Simulation summary

Formula, Symmetry, Case, Method, Result
B6CaO12Sr2, R-3, keeping the Ba2CaB6O12 lattice, HSE06, strong-absorption edge at α = 10 × 10⁴ cm⁻¹ 8.485 eV; reflectivity at 589 nm 4.924 %; n(589 nm) 1.570; imaginary part of the refractive index at 589 nm 0.000; n(193 nm) 1.728; imaginary part of the refractive index at 193 nm 0.000
AuO8P3, C2/m, -, r²SCAN, strong-absorption edge at α = 10 × 10⁴ cm⁻¹ 5.946 eV; reflectivity at 589 nm 6.960 %; n(589 nm) 1.717; imaginary part of the refractive index at 589 nm 0.000; n(193 nm) 2.035